DFT results

lithium-doped ZnO with a dopant concentration of 10^19.3 cm⁻³, annealed at 750 °C after growth at 1300 °C, an anion share of 1 and a hydrogen partial pressure of 10^0 bar by VASP (PBEsol with hybrid band edges) (remark: hydrogen from H2 or its compound with the anion, whichever gives it the lower chemical potential) → acceptor energy level 0.400 eV